Formula & Space group & System & Functional & Remark & Result & experimental value \\
\hline
CH$_{4}$/Al$_{3}$Ta(110) (Al-terminated) & - & - & r²SCAN+rVV10//rev-vdW-DF2 & the same calculation in rev-vdW-DF2 missed its lab check & E$_{ad}$ (negative = bound) -0.14 eV & - \\
Ru & P63/mmc & free-standing 0.95 nm thick (11-20) film, 7 atomic layers & RPBE on rescaled r²SCAN geometries & functionals differ widely on its moments & maximum atomic magnetic moment 0.51 μB; minimum atomic magnetic moment m$_{min}$ (negative when opposite to the largest moment) 0.01 μB; net total of the atom-resolved magnetic moments (14-atom cell) 2.18 μB & - \\
alpha-quartz SiO$_{2}$ & - & Y on the Si site ($\mathrm{Y_{Si}}$) & DD-RSH-CAM & a charge may not be stable; this method missed its lab check on levels & ZPL of the conduction-band-to-defect transition (initial charge state 0) 6.98 eV; relaxation energy E$_{rel}$ (electron capture, initial charge 0) 2.91 eV; ⟨ħω⟩ (e⁻ capture, initial q = 0) 66 meV; classical electron capture barrier for charge state 0 1.43 eV; emission maximum assuming radiative electron capture by a center of charge 0 4.07 eV; emission FWHM at room temperature for electron capture in charge state 0 1.12 eV & - \\
ZB GaN containing 4.17% magnesium and 4.17% hafnium (cation basis) & - & cell and ions relaxed to zero stress, single Ga$_{44}$Mg$_{2}$Hf$_{2}$N$_{48}$ SQS cell & HSE06 on r²SCAN+rVV10 geometries & not checked against measurements & energy difference from the wurtzite phase, E − E$_{wurtzite}$ 33.6 meV per formula unit & - \\
amorphous InGaZnO$_{4}$ & - & O atom (bonded to 2 In and 2 Zn; 3.69 Å from the defect) at an O vacancy (charge 0; the missing O was bonded to 3 In and 1 Zn; nearest metals Zn at 1.6 Å, In at 2.0 Å, In at 2.3 Å, In at 2.5 Å and Zn at 3.0 Å) & HSE06 on r²SCAN geometries & such values missed their lab check; a learned potential made the glass & oxygen-17 quadrupolar coupling C_Q -3.25 MHz & - \\
Pd$_{2}$Si(20$\bar{2}$1) surface & P$\bar{6}$2m & outer planes as cut: Pd/Si/Pd/Pd2Si at depths of 0.0/0.1/0.4/0.5 Å & rev-vdW-DF2 & not checked against measurements & E$_{vac}$ − E$_{F}$ 5.1 eV & Pd2Si (P-62m): work function 5.1 eV (approximate mid-value of reported values) \\
La_Hf + V_O complex at the (010)-plane 180° domain wall in Pca2₁ orthorhombic Hf$_{0.5}$Zr$_{0.5}$O$_{2}$ & - & Pbca-type DW (tetragonal-mode reversal, no polar-layer shift), alternating (001) cation planes, charge state +1, complex at (0, 0, 0) and (-0.25, -0.25, 0.25) of the nonpolar parent, 3-coordinate O site, 53 Å² of DW per complex, DW migration with O crossing the cation plane & r²SCAN on r²SCAN+rVV10 geometries & not checked against measurements & barrier to domain-wall motion in the defect-free reference, same wall area 0.774 eV & - \\
hydrogen abstraction from CH$_{3}$CH$_{2}$OH* by acac*, yielding CH$_{3}$CH$_{2}$O* and Hacac*, on Rh(111) & - & Hacac: acetylacetone (enol), acac: acetylacetonate & r²SCAN+rVV10//rev-vdW-DF2 & the same calculation in rev-vdW-DF2 missed its lab check; a lower minimum lies just before the saddle; the slab's lower magnetic state isn't used & E$_{TS}$ − E$_{IS}$, with the reactants adsorbed separately as the initial state 0.14 eV & - \\
amorphous In-Ga-Zn oxide (In:Ga:Zn = 3:1:2) & - & In atom (bonded to 6 O at 2.10 to 2.25 Å), defect-free, quenched sample 1 & r²SCAN with semicore states & such values missed their lab check, which had only other elements; a learned potential made the glass; the sign means little, as η is near 1 & ¹¹⁵In quadrupole coupling C_Q (eQV_zz/h) -175 MHz & - \\
CH$_{2}$CHC(ads) → CHCHC(ads) + H(ads) on the Mo(110) surface & - & - & RPBE//rev-vdW-DF2 & not checked against measurements & reaction energy with each species adsorbed separately -0.39 eV & - \\
amorphous InGaZnO_x (In/Ga/Zn molar ratio 4/2/3) & - & In atom (neighbours O at 2.07, 2.08, 2.10 and 2.13 Å; nearest metal Ga at 3.12 Å; 2.49 Å from the defect) at interstitial H (charge +1; as a hydroxyl; nearest metals Zn at 2.4 Å, In at 2.5 Å, Zn at 2.5 Å, In at 2.6 Å and In at 2.6 Å) & HSE06 ΔSCF on r²SCAN geometries & not checked against measurements; a learned potential made the glass; without the cell's charged background, about 0.2 eV higher per unit of positive charge & In 3d core-level shift (CLS) from the mean In binding energy in the pristine film 0.40 eV & - \\
Mo$_{2}$N & I4$_{1}$/amd & randomly placed H atoms on N sites, 3.1 defects per 100 lattice sites, i.e. 9% of the N sublattice, static lattice, directionally averaged & LDA + Kubo-Greenwood on PBEsol geometries & not checked against measurements; may be somewhat high, as the method gives the perfect crystal a resistivity too; the perfect host distorts too; even the perfect host changes shape in PBEsol, so it may not keep this structure & ρ$_{0}$ 46.0 μΩ-cm; residual resistivity per unit defect concentration 15 μΩ cm per % of sites & - \\
intermediate complex in the ligand exchange HfCl$_{4}$ + Al(C$_{2}$H$_{5}$)$_{3}$ → Hf(C$_{2}$H$_{5}$)Cl$_{3}$ + Al(C$_{2}$H$_{5}$)$_{2}$Cl in the gas phase & - & in the singlet state, with the new bonds and those yet to be cleaved & ωB97X-D3(BJ) & - & molar entropy at 298 K and 1 bar referenced to the isolated reactants -195.6 J/(mol K); additional inter-reactant Hf–Al bond distance 2.74 angstrom; MBO(Hf–Al) for the additional bond between reactants 1 and 2 0.17; additional inter-reactant Hf–C bond distance 2.59 angstrom; MBO(Hf–C) for the additional bond between reactants 1 and 2 0.38; q$_{Hirshfeld}$ (first reactant fragment) -0.15 e & - \\
AlB$_{2}$ & P6/mmm & - & PBEsol + Boltzmann transport & the same calculation in r2SCAN missed its lab check & phonon-limited electrical resistivity along a at 373 K 5.51 μΩ-cm; phonon-limited electrical resistivity along c at 373 K 4.73 μΩ-cm; average electrical resistivity over crystal directions at 373 K, phonon scattering only 5.23 μΩ-cm & - \\
diamond cubic Si & Fd$\bar{3}$m & Cu interstitial ($\mathrm{Cu_{i}}$), most stable geometry for each charge state & r²SCAN & - & one third of the trace of the isotropic elastic dipole tensor, Tr(P)/3, in the +1 charge state with the Fermi energy at the valence-band edge (positive if the defect expands the lattice) 3.3 eV & - \\
NiCl2(10-14) & - & top Ni atom (originally bonded to 5 Cl) carrying 1 HCOO (the surface has 1 Cl fewer), 1.44 nm² cell & r²SCAN+rVV10 & - & Bader charge of the Ni atom 1.16 e; total ligand charge from Bader analysis -0.65 e; outward movement of the Ni atom -0.02 angstrom; minimum Ni-surface bond length 2.29 angstrom; number of surface atoms still bonded to the Ni atom 4 & - \\
Σ5 (430)/(100)[001] asymmetric tilt grain boundary in CsCl-type RhAl & - & - & r²SCAN & - & largest interstitial void radius, measured to the nearest nucleus 2.17 angstrom & - \\
monolayer h-BN & - & etch step ClF3(g) → ClF2 (near the surface, with no covalent bond to it) + F (on 1 B), where the ClF2 is held as an anion (ClF3 breaking its Cl-F bond), supercell cross-section 1.35 nm² & rev-vdW-DF2//r²SCAN+rVV10 & not checked against measurements & E$_{ads}$ of the reactant (negative if bound) -0.44 eV; reaction energy from separated reactants to product -0.25 eV & - \\
gas-phase dissociation HfBr(NMe2)2 → Hf(NMe2)2 + Br & - & - & PBE0-D3(BJ)//ωB97X-D3(BJ) & not checked against measurements & bond dissociation energy (BDE) at 0 K 4.66 eV & - \\
GaN(0001) with an overlayer of HfO$_{2}$ & - & model's 16 Hf atoms bonded to seven O in the amorphous HfO2 in a stack & PBEsol on HSE06 geometries & atoms' shifts narrowly missed their lab check; one small model of the interface; the frozen core made Hf's shifts 21% too large in test molecules & average initial-state hafnium 4f core-level binding energy shift with respect to the mean line position within the amorphous HfO$_{2}$ 0.05 eV; initial-state Hf 4f XPS shift (minimum, referenced to the average peak position inside the amorphous HfO$_{2}$ film) -0.60 eV; maximum Hf 4f binding-energy shift in the initial-state approximation, referenced to the mean in the amorphous HfO$_{2}$ interior 0.76 eV & - \\
gas-phase dissociative ionization e⁻ + nPrOH → CH3CH2CHOH + H⁺ + 2 e⁻ & - & parent molecule: 1-propanol & B2GP-PLYP-D3(BJ)//ωB97X-D3(BJ) & this method's mean absolute error is over its lab check's limit & E$_{th}$ (thermochemical, 0 K) 17.51 eV & - \\
Cl/Ge(001)-(2×1), Cl-covered everywhere but the reaction site & - & reaction Si2H6(g) → Si2H5* + H* (dissociative adsorption) at the two atoms of one dimer (bare Ge and bare Ge), periodic surface cell, 2.56 nm² & transition-state theory on r²SCAN+rVV10 & this method missed its lab check on barriers & log10 of the rate in s⁻¹ per unoccupied site for gas-phase reactant at 1 Torr crossing the barrier at 300 °C 2.7; log10 of the rate in s⁻¹ per unoccupied site for gas-phase reactant at 1 Torr crossing the barrier at 400 °C 2.5; log10 of the rate in s⁻¹ per unoccupied site for gas-phase reactant at 1 Torr crossing the barrier at 500 °C 2.4; log10 of the rate constant in s⁻¹ from the adsorbed state at 300 °C 6.3; log10 of the rate constant in s⁻¹ from the adsorbed state at 400 °C 7.3; log10 of the rate constant in s⁻¹ from the adsorbed state at 500 °C 8.0 & - \\
amorphous In-Zn mixed oxide with a molar In-to-Zn ratio of 1:1 & - & O atom (bonded to 1 In and 3 Zn; 3.17 Å from the defect) at an O vacancy (charge 0; the missing O was bonded to 3 In and 1 Zn; nearest metals Zn at 1.9 Å, In at 2.1 Å, In at 2.2 Å, In at 2.7 Å and Zn at 3.3 Å) & r²SCAN & not checked against measurements; a learned potential made the glass; the structure isn't a minimum in HSE06; it may ionize in a larger cell; with the core hole its sign may differ & initial-state ΔBE(O 1s) vs. the O mean in the defect-free film -0.06 eV; initial-state O 1s core-level binding energy shift relative to the same atom in the defect-free structure 0.15 eV & - \\
rutile TiO$_{2}$ supercell (16 formula units) containing 1 oxygen vacancy and 2 Al substituting for Ti & - & lowest-energy ordering sampled, (110) thin film, 50% of the misfit with IrO$_{2}$ accommodated elastically, Cm structure, undistorted rutile axes labeled so that a ≤ b & r²SCAN+rVV10 & not checked against measurements; the rutile cell can't hold a distortion that may lower it; for one orientation of the dopants; the cell is polar, so this may be a frozen ferroelectric's response; undoped rutile TiO2 comes out much too soft; includes local shifts around the defects & polarization P from ionic displacements and formal charges 16.6 μC cm⁻² & - \\